Calculated properties

- orthorhombic Mg3AlSc2Cd2 (Immm): DFT-PBEsol D(E) averaged from about 0.4 eV below to about 0.4 eV above EF 0.490 states/eV per atom
- MAX-phase Ti2AlN, Pt substitutional on Al (PtAl), 25% Pt substitution: DFT-HSE06 D(E) averaged from about 0.4 eV below to about 0.4 eV above EF 0.332 states/eV per atom